Simulation summary

HfN4Ti2Zr (space group I4/mmm) | DFT (LDA) (remark: doubtful: it includes the strain energy of another functional's geometry) | formation energy per atom: -2.10 eV atom⁻¹
Al3Ga2Sb5 (space group Cm) | DFT (PBEsol) (remark: without LO-TO splitting) | top zone-centre optical mode: 317 1/cm